First-principles data

harmonic transition-state theory on rev-vdW-DF2 gives the reaction Al(CH3)(Cp)* → Al(Cp)* + CH3* on Al/Co-terminated CoAl(110) (remark: this method missed its lab check on barriers) a log10 of the forward rate coefficient in s⁻¹ at 200 °C of 1.1, a log10 of the forward rate coefficient in s⁻¹ at 300 °C of 2.9, a log10 of the forward rate coefficient in s⁻¹ at 400 °C of 4.2 and a log10 of the backward rate constant in site⁻¹ s⁻¹ at 300 °C and unit coverages of 4.6.